PBE run on Cu2Ir (P-3m1), (0001) plane strained biaxially by -4.5% finished: volume = 12.3 Å³ per atom
r²SCAN run on LuCdKH6 (P3m1) finished: orientationally averaged effective hole mass (harmonic average) = 0.400 mₑ
PBE run on PbAlIn2Sr2 (P3m1), uniaxial strain ε = +1.2% along [1-100] finished: D(E) averaged from about 0.2 eV below to about 0.2 eV above E_F = 0.539 states/eV per atom, E_strained − E_unstrained = 0.190 meV atom⁻¹, σ (uniaxial, tension positive) = 0.368 GPa
PET-MAD-S 1.6 (machine-learned potential) run on MgBeS4 (P21/c) finished: volume = 16.5 Å³ per atom
r²SCAN+rVV10 run on Pb4SiC3 (P3m1), external pressure of 6 GPa finished: D(E) averaged from about 0.2 eV below to about 0.2 eV above E_F = 0.269 states/eV per atom
LDA run on AlBN2 (C2/m), external pressure of 1.5 GPa finished: volume = 9.7 Å³ per atom
PBE run on AuCoZr4 (I422) finished: D(E) averaged from about 0.2 eV below to about 0.2 eV above E_F = 1.289 states/eV per atom
PET-OMat-S (machine-learned potential) run on NiCuSe2 (P3m1) finished: elastic stiffness c44 = 18.66 GPa, Voigt-Reuss-Hill Poisson ratio ν_VRH = 0.386, isotropic aggregate V_P = 4.083 km s⁻¹, aggregate shear-wave velocity V_S = 1.763 km s⁻¹, Debye temperature from elastic constants = 222.8 K
PBEsol run on MgZnO2 (P3m1), +2% biaxial strain in the (0001) plane finished: length of lattice vector a = 3.333 Å, c-axis lattice parameter = 4.994 Å, calculated density = 4.207 g/cc, mean nearest-neighbour distance = 1.987 Å, shortest Zn nearest-neighbour distance = 1.992 Å, largest Zn–ligand distance in the first coordination shell = 1.995 Å
r²SCAN run on TaGeC2 (P63mc) finished: enthalpy of formation = 0.27 eV/atom
HSE06@PBE run on Ga4In2Se3S3, sheet, uniaxial strain of +1.5% parallel to the shortest primitive vector (remark: doubtful) finished: E_vac − E_CBM = 3.77 eV
PET-OMAD-S (machine-learned potential) run on V3Hf2Ta3C8 (Pm), +1% biaxial strain in the (100) plane finished: E_strained − E_unstrained = 3.721 meV atom⁻¹, mean in-plane stress (negative in compression) = 5.705 GPa
PBE run on MoSi3O8 (P-4m2), external pressure of 12 GPa finished: net magnetic moment μ = 0.03 μB per atom
r²SCAN run on VHf2 (P-3m1), (0001) plane strained biaxially by +2% finished: D(E) averaged from about 0.2 eV below to about 0.2 eV above E_F = 0.912 states/eV per atom
PBEsol run on ScTiN2 (P4/mmm), P4/mmm order with 67% unlike pairs finished: volume = 10.2 Å³ per atom
rev-vdW-DF2 run on MoSnTe4 (P3m1) finished: volume = 28.3 Å³ per atom